formula & symmetry & case & functional & remark & result \\
\hline
manganese dioxide & No. 227 & neutral vacant oxygen site, 24-atom cell & DFT-PBEsol & not the ground state & net spin moment of the cell 24 μB; largest spin moment on one atom 2.621 μB \\
KNaH2 & P4/mmm & - & r2SCAN+D3(BJ) & - & volume 18.0 Å³ per atom \\